First-principles data

According to RPBE//r2SCAN+rVV10, the reaction GaCH3(g) → GaCH3* (adsorption of a growth species) on hydrogen-covered AlN(000-1) (H on three top atoms in four, 1.00 nm² cell) (remark: not checked against measurements) has an adsorption energy (negative if bound) of -0.42 eV.

At the BEEF-vdW on rescaled rev-vdW-DF2 geometries level, B/Ni(100) (ferromagnetic) (1.8 B atoms/nm², most stable site) (remark: the same calculation in rev-vdW-DF2 missed its lab check on pure metals) shows an adsorption energy (B taken from gaseous BH3 minus 3/2 H2, negative if exothermic) of -1.45 eV.

According to r2SCAN+rVV10 on rescaled rev-vdW-DF2 geometries, atomic B on the N-terminated ε-TaN(10-11) surface (1.2 B atoms/nm², most stable site) (remark: the same calculation in rev-vdW-DF2 missed its lab check on pure metals) has an adsorption energy (B taken from gaseous BH3 minus 3/2 H2, negative if exothermic) of -0.36 eV.

At the RPBE//r2SCAN+rVV10 level, the reaction P2(g) → P2* (adsorption of a growth species) on clean GaSb(110) surface (1.58 nm² cell) (remark: not checked against measurements; includes a rearrangement of the surface) shows an adsorption energy (negative if bound) of -0.45 eV.

At the HSE06-D3(BJ) on r2SCAN+rVV10 geometries level, one CH4 molecule on free-standing graphene with a 16-atom hole (four rings, fused as in pyrene) whose 10 rim atoms are replaced by O (remark: r2SCAN+rVV10 missed its lab check on the few such cases measured) shows an adsorption energy (in its physisorption well, negative if bound) of -0.118 eV.

At the RPBE on rescaled rev-vdW-DF2 geometries level, H adsorbed on Al-terminated NiAl(100) (1.5 H atoms/nm², most stable site) (remark: the same calculation in rev-vdW-DF2 missed its lab check on pure metals; the clean slab may be magnetic) shows an adsorption energy (H taken from gaseous ½ H2, negative if exothermic) of -0.45 eV.

At the RPBE on rescaled rev-vdW-DF2 geometries level, P adsorbed on Al-terminated Al3Ti(110) (1.4 P atoms/nm², most stable site) (remark: the same calculation in rev-vdW-DF2 missed its lab check on pure metals) shows an adsorption energy (P taken from gaseous PH3 minus 3/2 H2, negative if exothermic) of -0.69 eV.

According to RPBE//r2SCAN+rVV10, the reaction GaCH3(g) → GaCH3* (adsorption of a growth species) on clean InAs(001)-β2(2×4) (2.96 nm² cell) (remark: not checked against measurements) has an adsorption energy (negative if bound) of -1.12 eV.

According to BEEF-vdW on rescaled rev-vdW-DF2 geometries, C/TiSi(210) (Si–Ti-terminated surface) (axes b < c < a, 1.0 C atoms/nm², most stable site) (remark: the same calculation in rev-vdW-DF2 missed its lab check on pure metals) has an adsorption energy (C taken from gaseous CH4 minus 2 H2, negative if exothermic) of 2.34 eV.

At the rev-vdW-DF2 level, atomic O on the Ni/Si-terminated NiSi(010) surface (axes b < a < c, 1.7 O atoms/nm², most stable site) (remark: this method missed its lab check on pure metals) shows an adsorption energy (O taken from gaseous H2O minus H2, negative if exothermic) of -1.16 eV.

According to HSE06-D3(BJ) on r2SCAN+rVV10 geometries, one Ne atom on free-standing monolayer 1H-MoS2 with a hole of one ring (three Mo and three S columns) (remark: r2SCAN+rVV10 missed its lab check on the few such cases measured; the empty sheet may be in a higher spin state) has an adsorption energy (in its physisorption well, negative if bound) of -0.077 eV.

According to rev-vdW-DF2, atomic F on the Ir(100) surface (1.7 F atoms/nm², most stable site) (remark: this method missed its lab check on pure metals; the real surface reconstructs, unlike this one) has an adsorption energy (F taken from gaseous HF minus ½ H2, negative if exothermic) of -0.05 eV.